clean (010)-oriented β-Ga2O3 slab, ligand transfer O* + COCl2 → O-COCl* + Cl*, which hands Cl to a top Ga atom (originally bonded to 3 O), surface unit cell of 1.37 nm²; r2SCAN+rVV10 (remark: the surface is metastable, as it has a lower form); length of the newly formed Cl-Ga bond in the product: 2.16 Å; length of the newly formed C-O bond in the product: 1.28 Å
bare W(110), tetrakis(tert-butoxo)hafnium adsorbed on a full inhibitor layer of 3-hexyne (bound by hexyne → C6H9* + ½ H2; 3.4 per nm²), less one molecule per cell,, 1.48 nm² cell, gas at 10 Pa; transition-state theory on r2SCAN+rVV10 (remark: not checked against measurements; with estimated vibrations); log10 θeq of the intact molecule at 250 °C, neglecting reactions: -7.6
O-O dimer formed by self-trapped holes (peroxide, defect charge +2) in a-InGaZnO4 prepared at a cooling rate of 270 K/ps, on atoms within a few Å of an O site at the top of the valence band, originally bonded to Zn at 1.84 Å, Ga at 1.89 Å, Zn at 1.92 Å; HSE06 hybrid DFT (remark: a learned potential made the glass; not checked against measurements, and a related check on crystals missed; one site in one model); (+2/0) transition level below the conduction band: 1.65 eV; (+2/0) transition level above the valence band: 0.88 eV
double selenium vacancy on adjacent sites of one atomic plane in suspended monolayer 2H-MoSe2; HSE06 hybrid DFT (remark: the spin is unsure; such sites, shapes and spins missed their lab check); N_↑ − N_↓ (q = -2): 2 μ_B
gas-phase dissociation InMe2(tBu) → InMe2 + tBu; PBE0-D3(BJ)//ωB97X-D3(BJ) (remark: not checked against measurements); ΔE_diss(0 K): 2.01 eV
aqueous-phase scission of the germanium–silicon bond in GeH2(OH)-SiH3 (a molecular model for SiGe) by the F⁻ ion, 3 additional explicit water molecules, 1 M etchant, associative mechanism; PBE0-D3(BJ)/SMD//B3LYP-D4 (remark: this method missed its lab check; ωB97M-V's barriers for Ge and SiGe are far above those from measured etch rates); largest free energy barrier at 25 °C measured from the reactants or any preceding minimum: 136.5 kJ mol⁻¹; log10 of the Eyring rate constant per bond (s⁻¹) at 25 °C and 1 M etchant: -11.1
pristine Ru(0001), reaction [C6H15O3Si]* + Ru(chd)(CO)3 → [C6H15O3Si]Ru(chd)(CO)2* + CO (Ru(chd)(CO)3 = tricarbonyl(1,3-cyclohexadiene)ruthenium) at a full inhibitor layer of trimethoxy(propyl)silane (bound by Si(nPr)(OMe)3 → SiC6H15O3* + ½ H2; 1.9 per nm²), A = 1.57 nm², P = 10 Pa; transition-state theory on r2SCAN+rVV10 (remark: not checked against measurements; with estimated vibrations); log₁₀ of the net reaction rate per surface site (s⁻¹) at 150 °C, side reactions ignored: -19.8; log₁₀ of the net reaction rate per surface site (s⁻¹) at 250 °C, side reactions ignored: -16.8; log₁₀ of the net reaction rate per surface site (s⁻¹) at 350 °C, side reactions ignored: -14.7
Si(100)-(2×1):H with H–Si–Si–H dimers, O atom (in C2H4O2; bonded to H and C) of reacted acetic acid (inserted into a surface Si-Si bond), adsorbed at an areal density of 0.85/nm²; PBEsol ΔSCF on r2SCAN+rVV10 geometries (remark: other products may be lower); O 1s BE (vs. E_vac of the adsorbate-free surface, one-point calibration to experiment): 537.62 eV
Sb-doped Si (Fd-3m, 2.3×10²⁰ cm⁻³, 0.463 at.% substitutional Sb), neutral dopants on a regular lattice, r2SCAN cell of the dopant-free crystal, SOC off; TASK on r2SCAN geometries (remark: not checked against measurements); Fermi energy measured from the bottom of the conduction band in the dopant-free host with as many added electrons and a uniform neutralizing background: 0.123 eV
substitutional nitrogen impurity (N_O) in amorphous In-Ga-Zn-O of composition In:Ga:Zn = 1:1:4, site: O, original first shell: 3 Zn at 1.87/1.92/1.93 Å + 1 In at 2.24 Å; HISS (remark: a learned potential made the glass; not checked against measurements, and a related check on crystals missed; a single hole may be bound too weakly; one site in one model); (+1/0) donor level below the conduction band: 1.07 eV; (0/-1) acceptor level below the conduction band: 0.96 eV; (+1/0) donor level above the valence band: 2.15 eV; (0/-1) acceptor level above the valence band: 2.26 eV
Ir [No. 225], A-type step on the (111) surface, vicinal model: unreconstructed (112), single-height steps, terrace width = 6.3 Å; DFT (PBEsol) (remark: such dipoles came out smaller than the few measured ones); step dipole moment per repeat unit (positive when it reduces the work function): 0.126 D
beta-Si3N4 [No. 176], Sb_N center, N site, CN = 3 (Si), d_avg = 1.74 Å, M = 1 μB (q = -3), 0 μB (q = -4); DD-r2SCAN (remark: it has rearranged away from the named sites; one charge is never the lowest (negative U); an unsure charge correction; such barriers missed their lab check, and real ones can be far lower); height of the crossing point above the initial-state minimum in the configuration coordinate diagram, electron capture at q = -3: 0.03 eV; activation barrier for capture of an electron at charge -3, Marcus model: 0.02 eV
elementary step CH3N(CH2)CH3* → CH3N(CH2)CH2* + H* at the Al/Sc-terminated (111) surface of Al3Sc; RPBE//rev-vdW-DF2; activation energy (Ea) relative to the adsorbed reactant state: 1.41 eV
MnP-type NiSi(010) / 4 atomic planes of hcp Ti(0001) / MnP-type NiSi(010) junction, layers given from bottom to top, coincidence supercell of 1:4:1 surface cells, strain ≤ 3.4%, close-packed directions rotated by 13° then 13° from one crystal to the next; r2SCAN meta-GGA (remark: an idealized interface; a layer is distorted or partly rebuilt); interlayer spacing (between the Ti and the upper NiSi): 1.85 Å; min. interfacial d(Ti-Si) (Ti layer to top NiSi): 2.45 Å; min. interfacial d(Ti-Ni) (Ti layer to top NiSi): 2.45 Å
F loss from SiHF2* to give SiHF* and F* on the Si-terminated (10-11) facet of hexagonal-phase MoSi2; harmonic transition-state theory on r2SCAN+rVV10//rev-vdW-DF2 (remark: the same calculation in rev-vdW-DF2 missed its lab check on barriers; the surface itself rearranges; a pose with a barely broken bond is lower); log10 k_fwd (s⁻¹) at 200 °C: 11.2; log10 k_fwd (s⁻¹) at 300 °C: 11.5; log10 k_fwd (s⁻¹) at 400 °C: 11.7
otherwise unpassivated In0.25Ga0.75N(10-10) surface, reaction H* + H* → H2(g) (recombinative desorption) at two bonded surface atoms (Ga-H and N-H), surface cell area 1.39 nm²; transition-state theory on ωB97M-V//r2SCAN+rVV10 (remark: r2SCAN+rVV10 missed its lab check on barriers; one random arrangement of the alloy); common logarithm of the reaction rate constant over the barrier (s⁻¹) at T = 700 °C: 0.4; common logarithm of the reaction rate constant over the barrier (s⁻¹) at T = 900 °C: 2.6; common logarithm of the reaction rate constant over the barrier (s⁻¹) at T = 1100 °C: 4.2
CF3⁻ + SH channel of dissociative attachment to CF3SH in the gas phase, parent molecule: trifluoromethanethiol; ωB97M-V//ωB97X-D3(BJ) (remark: not checked against measurements); thermochemical threshold at 0 K: 1.52 eV
HfZrO4 [Cmmm], N on O's site, on the 4g site with 1 Hf + 2 Zr neighbours at a mean 2.10 Å, with the pure elements as reservoirs; HSE06 hybrid DFT (remark: an unsure finite-size correction; not checked against measurements); defect formation energy at the valence band maximum (q = +5): -2.60 eV
hydroxylated (-111) surface of monoclinic ZrO2, with 4.5 bridging OH groups per nm², reaction [C4H9S]* + Ru(EtCp)2 → EtCp* + [C4H9S]Ru(EtCp) (Ru(EtCp)2 = bis(ethylcyclopentadienyl)ruthenium) at a full inhibitor layer of butanethiol (bound by BuSH + OH* → C4H9S* + H2O; 3.0 per nm²), 1.33 nm² surface unit cell; rev-vdW-DF2//r2SCAN+rVV10 (remark: not checked against measurements); overall reaction energy, separated reactants to separated products: 3.05 eV
the transition state of the gas-phase oxidative addition CoCp(CO) + HI → CoHCpI(CO), triplet path; ωB97X-D3(BJ); imaginary frequency magnitude: 218 cm⁻¹; Hirshfeld group charge Q of the atoms originating from the first reactant: 0.16 e; Nα − Nβ on the first reactant fragment: 2.00
bare, unpassivated NiSi(010) (space group No. 62, Pnma setting, b shortest), Cl atom (bonded to Si of the surface) of reacted SiMe2Cl2 (split into C2H6ClSi (on Ni and Si) and Cl (on Si)), adsorbed at an areal density of 0.89/nm²; PBEsol ΔSCF on r2SCAN+rVV10 geometries (remark: its lab check passed, but had no case like this; the thin slab distorts; the surface is metastable, as it has a lower form; other products may be lower); Cl 2p3/2 core-level binding energy (CLBE, Fermi-level reference, aligned to one measured peak): 198.80 eV
subsurface interstitial O under the Pd(100) surface, 1.6 O atoms/nm², most stable site up to 2.15 Å deep; rev-vdW-DF2; max. host atom displacement: 0.54 Å; host-lattice strain energy: 1.02 eV
amorphous ternary oxide containing indium and zinc in a mole ratio of 1 to 1, In atom (bonded to 5 O at 2.06 to 2.24 Å), no defects, quench #2; r2SCAN with semicore states (remark: such values missed their lab check, which had only other elements; a learned potential made the glass); indium-115 quadrupolar coupling C_Q: 329 MHz
gas-phase dissociative electron attachment e⁻ + InCl(OiPr) → In(OiPr)⁻ + Cl; B2GP-PLYP-D3(BJ)//ωB97X-D3(BJ) (remark: not checked against measurements); thermochemical threshold at 0 K: 1.80 eV